Relaxed structures from a DFT study of CH3NCH2 adsorbed on Al-terminated Al3Ti(110) precovered with 11.4 C per nm²

They can include metastable forms and reference structures, such as a clean host or a free molecule. Learned potentials proposed many of the starting structures, and made any amorphous part.

A slab (Al66C18H5NTi18), relaxed in rev-vdW-DF2 with the first 48 atoms held:
108
Lattice="10.842 0 0 -2.7105 12.9145 0 0 0 25" pbc="T T F"
Al 1.355 2.152 6
Al 4.066 2.152 6
Al 6.776 2.152 6
Al 9.487 2.152 6
Al -1.355 6.457 6
Al 1.355 6.457 6
Al 4.066 6.457 6
Al 6.776 6.457 6
Al -1.355 10.762 6
Al 1.355 10.762 6
Al 4.066 10.762 6
Al 6.776 10.762 6
Al 0 0 7.355
Ti 2.711 0 7.355
Al 5.421 0 7.355
Ti 8.132 0 7.355
Ti 0 4.305 7.355
Al 2.71 4.305 7.355
Ti 5.421 4.305 7.355
Al 8.132 4.305 7.355
Al 0 8.61 7.355
Ti 2.711 8.61 7.355
Al 5.421 8.61 7.355
Ti 8.131 8.61 7.355
Al 1.355 2.152 8.71
Al 4.066 2.152 8.71
Al 6.776 2.152 8.71
Al 9.487 2.152 8.71
Al -1.355 6.457 8.71
Al 1.355 6.457 8.71
Al 4.066 6.457 8.71
Al 6.776 6.457 8.71
Al -1.355 10.762 8.71
Al 1.355 10.762 8.71
Al 4.066 10.762 8.71
Al 6.776 10.762 8.71
Ti 0 0 10.066
Al 2.711 0 10.066
Ti 5.421 0 10.066
Al 8.132 0 10.066
Al 0 4.305 10.066
Ti 2.71 4.305 10.066
Al 5.421 4.305 10.066
Ti 8.132 4.305 10.066
Ti 0 8.61 10.066
Al 2.711 8.61 10.066
Ti 5.421 8.61 10.066
Al 8.131 8.61 10.066
Al 6.657 2.085 11.272
Al 4.045 2.329 11.298
Al 6.695 10.751 11.324
Al 1.387 6.352 11.404
Al 6.688 6.544 11.438
Al 9.403 6.515 11.445
Al -1.438 10.719 11.357
Al 4.018 10.691 11.355
Al 1.258 10.788 11.397
Al 1.422 2.081 11.498
Al 9.419 2.167 11.503
C 9.451 4.315 11.582
Al 4.03 6.66 11.563
Al 4.743 0.164 12.554
Ti 5.697 4.191 12.708
Ti 4.86 12.73 12.787
Al 7.584 12.817 12.849
C 3.163 1.408 12.871
Ti 8.319 8.798 12.926
Ti 0.179 4.13 12.971
Al 2.81 4.566 12.983
Al 5.278 8.663 12.987
Ti 2.651 9.096 13.163
Ti -0.581 12.547 13.157
C 8.87 1.279 13.274
Al 0.154 7.589 13.279
Al 8.42 4.798 13.419
C 6.649 5.765 13.353
C -1.624 10.596 13.446
C 1.275 11.444 13.406
C 1.212 5.77 13.537
C 4.29 10.579 13.508
C 3.853 7.366 13.579
C 9.227 6.869 13.771
Al 7.262 2.211 13.934
C 5.959 0.703 14.193
Al 1.847 2.179 14.167
C 4.336 4.127 14.202
C 6.813 8.862 14.191
Al 4.522 2.167 14.262
Al 0.128 10.149 14.26
Al 6.194 10.699 14.328
C 0.701 0.583 14.511
Al 4.977 5.976 14.505
C 1.255 8.661 14.485
Al 2.93 11.666 14.491
Al 10.076 2.009 14.605
C 9.794 3.915 14.601
Al 7.42 7.079 14.669
Al 2.281 6.989 14.816
Al -0.337 5.676 15.078
Al -2.38 11.631 15.131
N 0.497 6.05 16.635
C 1.925 6.384 16.678
H 2.534 5.531 17.047
H 2.108 7.233 17.372
H 9.643 5.698 17.845
C -0.137 5.982 17.938
H -0.093 6.955 18.467
H 0.356 5.234 18.59

A slab (Al66C18H5NTi18), relaxed in rev-vdW-DF2 with the first 48 atoms held:
108
Lattice="10.842 0 0 -2.7105 12.9145 0 0 0 25" pbc="T T F"
Al 1.355 2.152 6
Al 4.066 2.152 6
Al 6.776 2.152 6
Al 9.487 2.152 6
Al -1.355 6.457 6
Al 1.355 6.457 6
Al 4.066 6.457 6
Al 6.776 6.457 6
Al -1.355 10.762 6
Al 1.355 10.762 6
Al 4.066 10.762 6
Al 6.776 10.762 6
Al 0 0 7.355
Ti 2.711 0 7.355
Al 5.421 0 7.355
Ti 8.132 0 7.355
Ti 0 4.305 7.355
Al 2.71 4.305 7.355
Ti 5.421 4.305 7.355
Al 8.132 4.305 7.355
Al 0 8.61 7.355
Ti 2.711 8.61 7.355
Al 5.421 8.61 7.355
Ti 8.131 8.61 7.355
Al 1.355 2.152 8.71
Al 4.066 2.152 8.71
Al 6.776 2.152 8.71
Al 9.487 2.152 8.71
Al -1.355 6.457 8.71
Al 1.355 6.457 8.71
Al 4.066 6.457 8.71
Al 6.776 6.457 8.71
Al -1.355 10.762 8.71
Al 1.355 10.762 8.71
Al 4.066 10.762 8.71
Al 6.776 10.762 8.71
Ti 0 0 10.066
Al 2.711 0 10.066
Ti 5.421 0 10.066
Al 8.132 0 10.066
Al 0 4.305 10.066
Ti 2.71 4.305 10.066
Al 5.421 4.305 10.066
Ti 8.132 4.305 10.066
Ti 0 8.61 10.066
Al 2.711 8.61 10.066
Ti 5.421 8.61 10.066
Al 8.131 8.61 10.066
Al 6.604 2.043 11.274
Al 1.337 2.092 11.312
Al 3.994 2.167 11.363
Al 1.363 6.355 11.412
Al 4.093 10.729 11.372
Al 1.302 10.751 11.382
Al 6.792 10.833 11.369
Al 9.317 2.164 11.461
Al 6.691 6.509 11.465
Al 9.397 6.517 11.485
Al 4.044 6.606 11.526
C 9.441 4.293 11.591
Al -1.355 10.959 11.579
Al 2.127 12.907 12.587
Ti 5.697 4.13 12.686
Al 10.585 0.218 12.802
Al 2.85 4.393 12.844
Al 0.068 8.272 12.829
Ti 0.198 4.018 12.903
Ti 5.018 12.738 12.865
Al 5.348 8.685 12.965
Ti 8.291 9.046 12.981
C 3.274 1.177 13.06
Ti 2.693 9.262 13.205
C 9.002 1.364 13.352
Al 8.359 4.505 13.408
C 1.318 5.611 13.369
C 6.729 5.694 13.42
C 1.461 11.174 13.407
C -1.498 7.193 13.478
C 3.953 7.381 13.503
C 4.354 10.584 13.565
C -1.405 10.642 13.736
Al 7.308 2.174 13.929
Al 1.831 2.1 13.998
Ti -0.188 12.418 14.025
C 6.115 0.645 14.116
Al 4.648 2.077 14.22
C 4.311 4.023 14.173
C 6.829 8.812 14.297
Al 4.954 5.92 14.407
Al 2.305 6.904 14.396
Al 7.608 7.06 14.468
C 1.214 8.455 14.504
Al -0.307 6.01 14.556
Al 6.076 10.568 14.59
C 0.697 0.657 14.731
C 9.899 4.125 14.654
Al 3.02 11.662 14.685
Al 10.097 2.154 14.776
Al 0.354 10.104 14.76
Al 8.211 11.713 15.029
N 0.514 11.52 16.02
C 1.962 11.635 16.4
H 2.13 12.607 16.906
H -1.379 11.382 17.006
H 2.21 10.847 17.138
C -0.322 11.661 17.214
H -0.328 12.7 17.588
H 0.031 10.998 18.025

A slab (Al66C18H5NTi18), relaxed in rev-vdW-DF2 with the first 48 atoms held:
108
Lattice="10.842 0 0 -2.7105 12.9145 0 0 0 25" pbc="T T F"
Al 1.355 2.152 6
Al 4.066 2.152 6
Al 6.776 2.152 6
Al 9.487 2.152 6
Al -1.355 6.457 6
Al 1.355 6.457 6
Al 4.066 6.457 6
Al 6.776 6.457 6
Al -1.355 10.762 6
Al 1.355 10.762 6
Al 4.066 10.762 6
Al 6.776 10.762 6
Al 0 0 7.355
Ti 2.711 0 7.355
Al 5.421 0 7.355
Ti 8.132 0 7.355
Ti 0 4.305 7.355
Al 2.71 4.305 7.355
Ti 5.421 4.305 7.355
Al 8.132 4.305 7.355
Al 0 8.61 7.355
Ti 2.711 8.61 7.355
Al 5.421 8.61 7.355
Ti 8.131 8.61 7.355
Al 1.355 2.152 8.71
Al 4.066 2.152 8.71
Al 6.776 2.152 8.71
Al 9.487 2.152 8.71
Al -1.355 6.457 8.71
Al 1.355 6.457 8.71
Al 4.066 6.457 8.71
Al 6.776 6.457 8.71
Al -1.355 10.762 8.71
Al 1.355 10.762 8.71
Al 4.066 10.762 8.71
Al 6.776 10.762 8.71
Ti 0 0 10.066
Al 2.711 0 10.066
Ti 5.421 0 10.066
Al 8.132 0 10.066
Al 0 4.305 10.066
Ti 2.71 4.305 10.066
Al 5.421 4.305 10.066
Ti 8.132 4.305 10.066
Ti 0 8.61 10.066
Al 2.711 8.61 10.066
Ti 5.421 8.61 10.066
Al 8.131 8.61 10.066
Al 6.653 2.056 11.279
Al 4.06 2.258 11.29
Al 4.015 10.731 11.332
Al 6.707 10.797 11.327
Al -1.424 10.781 11.424
Al 1.264 10.783 11.408
Al 1.45 2.016 11.486
Al 9.404 2.11 11.495
Al 1.333 6.421 11.464
Al 6.691 6.517 11.477
Al 9.415 6.51 11.51
Al 4.028 6.618 11.528
C 9.444 4.253 11.59
Al 4.789 0.094 12.578
Ti 5.698 4.146 12.701
Ti 4.975 12.763 12.736
C 3.161 1.298 12.846
Al 2.822 4.408 12.843
Ti 0.183 4.009 12.935
Al -0.086 8.476 12.912
Ti 8.162 8.912 12.879
Al 7.687 12.871 12.938
Al 5.289 8.701 12.986
Ti 2.649 9.207 13.15
C 8.954 1.322 13.367
Al 8.328 4.476 13.412
C 1.287 5.615 13.393
C 6.713 5.711 13.442
Ti -0.465 12.389 13.425
C 9.3 7.178 13.494
C 3.89 7.396 13.514
C -1.424 10.473 13.512
C 4.358 10.603 13.454
C 1.406 11.323 13.468
Al 7.253 2.145 13.958
Al 1.851 2.072 14.148
C 5.97 0.697 14.229
Al 4.513 2.117 14.236
C 4.294 4.074 14.152
C 6.785 8.841 14.29
Al 4.921 5.952 14.408
Al 2.218 6.95 14.424
Al 6.181 10.704 14.361
Al 7.569 7.073 14.547
C 1.196 8.572 14.457
Al 3.075 11.675 14.514
C 0.71 0.52 14.63
C 9.871 4.08 14.65
Al -0.366 5.984 14.562
Al 10.121 2.093 14.719
Al 0.384 10.264 14.812
Al -2.374 11.531 15.211
N -0.157 11.107 16.35
H 1.438 12.467 16.609
C -1.499 10.778 16.834
H -1.658 9.695 16.964
C 0.504 12.152 17.106
H 2.569 0.134 17.201
H -1.732 11.285 17.781
H 0.759 11.811 18.127

A slab (Al66C18H5NTi18), relaxed in rev-vdW-DF2 with the first 48 atoms held:
108
Lattice="10.842 0 0 -2.7105 12.9145 0 0 0 25" pbc="T T F"
Al 1.355 2.152 6
Al 4.066 2.152 6
Al 6.776 2.152 6
Al 9.487 2.152 6
Al -1.355 6.457 6
Al 1.355 6.457 6
Al 4.066 6.457 6
Al 6.776 6.457 6
Al -1.355 10.762 6
Al 1.355 10.762 6
Al 4.066 10.762 6
Al 6.776 10.762 6
Al 0 0 7.355
Ti 2.711 0 7.355
Al 5.421 0 7.355
Ti 8.132 0 7.355
Ti 0 4.305 7.355
Al 2.71 4.305 7.355
Ti 5.421 4.305 7.355
Al 8.132 4.305 7.355
Al 0 8.61 7.355
Ti 2.711 8.61 7.355
Al 5.421 8.61 7.355
Ti 8.131 8.61 7.355
Al 1.355 2.152 8.71
Al 4.066 2.152 8.71
Al 6.776 2.152 8.71
Al 9.487 2.152 8.71
Al -1.355 6.457 8.71
Al 1.355 6.457 8.71
Al 4.066 6.457 8.71
Al 6.776 6.457 8.71
Al -1.355 10.762 8.71
Al 1.355 10.762 8.71
Al 4.066 10.762 8.71
Al 6.776 10.762 8.71
Ti 0 0 10.066
Al 2.711 0 10.066
Ti 5.421 0 10.066
Al 8.132 0 10.066
Al 0 4.305 10.066
Ti 2.71 4.305 10.066
Al 5.421 4.305 10.066
Ti 8.132 4.305 10.066
Ti 0 8.61 10.066
Al 2.711 8.61 10.066
Ti 5.421 8.61 10.066
Al 8.131 8.61 10.066
Al 6.63 2.046 11.285
Al 4.029 2.215 11.325
Al 4.052 10.728 11.338
Al 6.76 10.822 11.347
Al 1.423 2.018 11.449
Al 1.36 6.362 11.411
Al 1.299 10.752 11.413
Al 9.392 2.118 11.486
Al 6.687 6.509 11.473
Al 9.392 6.504 11.487
Al 4.04 6.629 11.539
Al -1.37 10.944 11.517
C 9.435 4.259 11.59
Al 4.752 0.042 12.582
Ti 5.684 4.138 12.698
Ti 5.031 12.777 12.736
Al 2.831 4.408 12.833
Al 0.074 8.264 12.831
Al 10.521 0.04 12.93
C 3.152 1.246 12.949
Ti 0.186 4.036 12.913
Ti 8.293 9.03 12.933
Al 5.341 8.699 12.98
Ti 2.69 9.252 13.222
C 8.982 1.338 13.36
Al 8.33 4.478 13.415
C 1.304 5.631 13.376
C 6.718 5.705 13.436
C -1.5 7.195 13.476
C 3.931 7.41 13.524
C 4.415 10.599 13.479
C 1.446 11.24 13.486
C -1.477 10.692 13.612
Al 7.262 2.142 13.944
Ti -0.37 12.444 13.914
Al 1.821 2.156 14.11
C 6.007 0.672 14.199
Al 4.554 2.1 14.206
C 4.287 4.054 14.168
C 6.847 8.85 14.264
Al 4.935 5.939 14.414
Al 2.275 6.925 14.426
Al 6.218 10.693 14.393
Al 7.602 7.086 14.465
C 1.198 8.501 14.505
Al 3.12 11.671 14.495
Al -0.331 6.01 14.565
C 0.662 0.686 14.747
C 9.881 4.128 14.651
Al 0.297 10.15 14.736
Al 10.074 2.16 14.758
Al 8.294 11.72 15.347
N -0.04 11.433 16.069
H 1.971 12.059 16.45
C -1.32 11.25 16.817
C 0.992 11.95 16.963
H 3.435 0.039 17.342
H -1.36 10.278 17.339
H -1.411 12.042 17.585
H 1.144 11.28 17.828

A slab (Al66C18H5NTi18), relaxed in rev-vdW-DF2 with the first 48 atoms held:
108
Lattice="10.842 0 0 -2.7105 12.9145 0 0 0 25" pbc="T T F"
Al 1.355 2.152 6
Al 4.066 2.152 6
Al 6.776 2.152 6
Al 9.487 2.152 6
Al -1.355 6.457 6
Al 1.355 6.457 6
Al 4.066 6.457 6
Al 6.776 6.457 6
Al -1.355 10.762 6
Al 1.355 10.762 6
Al 4.066 10.762 6
Al 6.776 10.762 6
Al 0 0 7.355
Ti 2.711 0 7.355
Al 5.421 0 7.355
Ti 8.132 0 7.355
Ti 0 4.305 7.355
Al 2.71 4.305 7.355
Ti 5.421 4.305 7.355
Al 8.132 4.305 7.355
Al 0 8.61 7.355
Ti 2.711 8.61 7.355
Al 5.421 8.61 7.355
Ti 8.131 8.61 7.355
Al 1.355 2.152 8.71
Al 4.066 2.152 8.71
Al 6.776 2.152 8.71
Al 9.487 2.152 8.71
Al -1.355 6.457 8.71
Al 1.355 6.457 8.71
Al 4.066 6.457 8.71
Al 6.776 6.457 8.71
Al -1.355 10.762 8.71
Al 1.355 10.762 8.71
Al 4.066 10.762 8.71
Al 6.776 10.762 8.71
Ti 0 0 10.066
Al 2.711 0 10.066
Ti 5.421 0 10.066
Al 8.132 0 10.066
Al 0 4.305 10.066
Ti 2.71 4.305 10.066
Al 5.421 4.305 10.066
Ti 8.132 4.305 10.066
Ti 0 8.61 10.066
Al 2.711 8.61 10.066
Ti 5.421 8.61 10.066
Al 8.131 8.61 10.066
Al 6.665 2.079 11.277
Al 4.066 2.291 11.295
Al -1.452 10.734 11.347
Al 6.682 10.789 11.328
Al 4.008 10.717 11.351
Al 1.238 10.772 11.398
Al 1.449 2.045 11.505
Al 9.418 2.117 11.507
Al 1.329 6.416 11.49
Al 6.681 6.519 11.496
Al 9.419 6.51 11.471
Al 4.018 6.629 11.525
C 9.446 4.27 11.576
Al 4.773 0.113 12.575
Ti 5.728 4.197 12.727
C 3.165 1.331 12.845
Ti 4.916 12.743 12.775
Al 2.784 4.434 12.855
Ti 8.12 8.807 12.851
Al 7.644 12.808 12.92
Ti 0.161 4.051 12.978
Al -0.108 8.373 12.963
Al 5.233 8.722 13.012
Ti 2.592 9.313 13.231
Ti -0.503 12.413 13.25
C 8.924 1.268 13.332
Al 8.363 4.689 13.39
C 9.245 7.048 13.448
C -1.445 10.384 13.366
C 1.234 5.645 13.468
C 6.651 5.758 13.549
C 3.811 7.437 13.504
C 1.357 11.348 13.462
C 4.349 10.643 13.556
Al 7.286 2.2 13.944
C 4.27 4.098 14.125
C 5.973 0.73 14.205
Al 1.87 2.078 14.176
Al 4.517 2.15 14.237
C 6.764 8.809 14.254
Al 4.829 5.98 14.374
Al 6.266 10.688 14.386
C 0.718 0.505 14.545
Al 2.151 7.018 14.454
C 1.156 8.656 14.509
Al 10.122 2.035 14.647
C 9.809 3.977 14.588
Al 3.009 11.723 14.572
Al 7.603 7.085 14.715
Al 0.178 10.295 14.742
Al -0.436 5.928 14.797
Al -2.229 11.505 15.203
N 8.292 6.491 16.323
C -1.13 6.675 16.559
H -0.846 7.741 16.594
H 6.606 5.343 16.853
H 8.16 4.479 16.992
C 7.668 5.464 17.13
H -0.795 6.177 17.48
H 7.709 5.718 18.206

A slab (Al66C16Ti18), relaxed in rev-vdW-DF2 with the first 48 atoms held:
100
Lattice="10.842 0 0 -2.7105 12.9145 0 0 0 25" pbc="T T F"
Al 1.355 2.152 6
Al 4.066 2.152 6
Al 6.776 2.152 6
Al 9.487 2.152 6
Al -1.355 6.457 6
Al 1.355 6.457 6
Al 4.066 6.457 6
Al 6.776 6.457 6
Al -1.355 10.762 6
Al 1.355 10.762 6
Al 4.066 10.762 6
Al 6.776 10.762 6
Al 0 0 7.355
Ti 2.711 0 7.355
Al 5.421 0 7.355
Ti 8.132 0 7.355
Ti 0 4.305 7.355
Al 2.71 4.305 7.355
Ti 5.421 4.305 7.355
Al 8.132 4.305 7.355
Al 0 8.61 7.355
Ti 2.711 8.61 7.355
Al 5.421 8.61 7.355
Ti 8.131 8.61 7.355
Al 1.355 2.152 8.71
Al 4.066 2.152 8.71
Al 6.776 2.152 8.71
Al 9.487 2.152 8.71
Al -1.355 6.457 8.71
Al 1.355 6.457 8.71
Al 4.066 6.457 8.71
Al 6.776 6.457 8.71
Al -1.355 10.762 8.71
Al 1.355 10.762 8.71
Al 4.066 10.762 8.71
Al 6.776 10.762 8.71
Ti 0 0 10.066
Al 2.711 0 10.066
Ti 5.421 0 10.066
Al 8.132 0 10.066
Al 0 4.305 10.066
Ti 2.71 4.305 10.066
Al 5.421 4.305 10.066
Ti 8.132 4.305 10.066
Ti 0 8.61 10.066
Al 2.711 8.61 10.066
Ti 5.421 8.61 10.066
Al 8.131 8.61 10.066
Al 6.666 2.055 11.284
Al 4.073 2.265 11.29
Al -1.436 10.794 11.344
Al 6.699 10.805 11.33
Al 4.017 10.729 11.356
Al 1.261 10.77 11.405
Al 1.454 2.028 11.482
Al 9.42 2.099 11.512
Al 1.336 6.427 11.459
Al 6.689 6.518 11.475
Al 9.418 6.503 11.497
C 9.447 4.25 11.587
Al 4.029 6.655 11.551
Al 4.797 0.09 12.586
Ti 5.708 4.156 12.703
C 3.183 1.311 12.844
Al 2.828 4.439 12.848
Ti 8.167 8.896 12.825
Ti 4.979 12.747 12.776
Ti 0.197 4.032 12.923
Al -0.07 8.468 12.905
Al 5.266 8.738 13.036
Al 7.698 12.839 12.963
Ti 2.625 9.323 13.264
C 8.962 1.304 13.383
Al 8.338 4.488 13.404
C 1.287 5.649 13.401
C 6.717 5.72 13.449
C -1.435 10.467 13.367
Ti -0.456 12.397 13.357
C 9.316 7.17 13.475
C 1.389 11.31 13.497
C 3.871 7.432 13.552
C 4.388 10.65 13.561
Al 7.267 2.151 13.959
Al 1.877 2.095 14.138
C 4.302 4.093 14.149
C 5.972 0.711 14.233
Al 4.526 2.137 14.228
C 6.815 8.832 14.264
Al 4.919 5.971 14.397
Al 2.185 7.004 14.436
Al 6.314 10.71 14.392
Al 7.596 7.078 14.534
C 1.146 8.627 14.527
C 0.74 0.55 14.605
C 9.879 4.08 14.637
Al -0.368 5.984 14.568
Al 3.049 11.713 14.59
Al 10.15 2.102 14.697
Al 0.183 10.279 14.809
Al -2.207 11.555 15.271
